DFT results

Co4N (Pm-3m) by r2SCAN => formation enthalpy 0.09 eV atom⁻¹
Pb₀.₆₂₂Mg₀.₃₇₈Se (Fm3̄m, #225), random mixed crystal by r²SCAN+rVV10 => formation enthalpy -0.92 eV atom⁻¹
TmNa₂RbF₆ (R3, #146) by r2SCAN => formation enthalpy -3.57 eV atom⁻¹
AlBa₂ (I4/mmm, #139) by r²SCAN+rVV10 => formation enthalpy -0.12 eV atom⁻¹
Zr0.75Mn0.25O2 (P21/c), random alloy by r2SCAN => formation enthalpy -3.24 eV atom⁻¹
ordered GeTe₀.₅Se₀.₅ (Pm, #6) by r²SCAN+rVV10 => formation enthalpy -0.10 eV atom⁻¹
Ca₀.₆₂₅Y₀.₃₇₅VO₃ (Pnma, #62), random mixed crystal by r²SCAN+U => formation enthalpy -3.08 eV atom⁻¹
CoSeO₃·H₂O (P2₁/c, #14) by r²SCAN+U+rVV10 => formation enthalpy -1.09 eV atom⁻¹
V0.75Cr0.25O2 (Pmma), random alloy by r²SCAN+U => formation enthalpy -2.39 eV atom⁻¹
Ni₀.₅Rh₁.₅Ge (Pnma, #62), random mixed crystal by r2SCAN => formation enthalpy -0.41 eV atom⁻¹
In₂O₃ (indium sesquioxide) (Pbcn, #60) by r2SCAN => formation enthalpy -1.81 eV atom⁻¹; vs expt.: In2O3 (cubic, Ia-3): formation enthalpy -925.79 kJ/mol (298.15 K)
YMgAl0.476In0.524 (P-62m), random alloy by r2SCAN => formation enthalpy -0.45 eV atom⁻¹
TaIrTe₄ (tantalum iridium tetratelluride) (Cm, #8) by r²SCAN+rVV10 => formation enthalpy -0.41 eV atom⁻¹
CuAl3P2Se2 (P-4m2) by r2SCAN => formation enthalpy -0.74 eV atom⁻¹
RuCaB (P4/nmm, #129) by r²SCAN+rVV10 => formation enthalpy -0.32 eV atom⁻¹
Hf₀.₆₁₉Mo₀.₃₈₁S₂ (P3̄m1, #164), random mixed crystal by r²SCAN+rVV10 => formation enthalpy -1.35 eV atom⁻¹
Ca0.35Sr0.65MoO4 (I41/a), random alloy by r2SCAN => formation enthalpy -2.76 eV atom⁻¹
HfO₁.₈₇₅Se₀.₁₂₅ (P2₁/c, #14), random mixed crystal by r2SCAN => formation enthalpy -3.54 eV atom⁻¹
In₀.₇₅Dy₀.₂₅TaO₄ (P2/c, #13), random mixed crystal by r2SCAN => formation enthalpy -2.86 eV atom⁻¹
Y₀.₆₅Sc₀.₃₅VO₄ (I4₁/a, #88), random mixed crystal by r2SCAN => formation enthalpy -3.21 eV atom⁻¹
Nb1.5Hf1.5Si2 (P4/mbm), random alloy by r2SCAN => formation enthalpy -0.81 eV atom⁻¹
CoSn0.5Zr1.5 (I4/mcm), random alloy by r2SCAN => formation enthalpy -0.23 eV atom⁻¹
Ni₃P₂S₈ (P3̄m1, #164) by r²SCAN+rVV10 => formation enthalpy -0.36 eV atom⁻¹
La3Ir0.25Nb0.75O7 (Cmcm), random alloy by r2SCAN => formation enthalpy -3.40 eV atom⁻¹